{"formula": "antiparallel bilayer of SnS2 on ZrS2 midway between AbC AcB and AbC BaC stacking", "case": "stacking written from the bottom layer up, anion sites capitalized, lattice mismatch fully accommodated by strain", "xc": "optB86b-vdW", "remark": "not checked against measurements; sensitive to the choice of valence shells", "energy relative to AbC AcB stacking [meV per unit cell]": 20.88, "interlayer spacing between the facing atomic planes [Å]": 3.078}